Formula & Symmetry & Method & Density of states within about 0.2 eV of the Fermi level [states/eV per atom] & Spin polarisation near the Fermi level [%] & Shear modulus (Hill average) [GPa] & Young's modulus (Hill average) [GPa] & Largest spin moment on one atom [μB] & Poisson's ratio (Hill average) \\
\hline
monoclinic TaMnAu$_6$ & C2/m & GGA-PBEsol & 0.467 & -22.61 & 45.45 & 125.7 & 4.086 & 0.383 \\